DFT results

m-HfO2 (110) slab in vacuum (P21/c, 8 cation layers), adsorbate density 5 H2O/38 Å² on each face
functional: r²SCAN+rVV10
remark: not checked against measurements
average cation Bader charge in cation layer 1 from the surface (averaged over both surfaces): 2.67 e
average cation Bader charge in cation layer 2 from the surface (averaged over both surfaces): 2.66 e
average cation Bader charge in cation layer 3 from the surface (averaged over both surfaces): 2.66 e
average cation Bader charge in cation layer 4 from the surface (averaged over both surfaces): 2.66 e